Q: What does LDA give for WGe$_2$ (I4/mmm)?
A: The density of states within about 0.4 eV of the Fermi level is 0.267 states/eV per atom.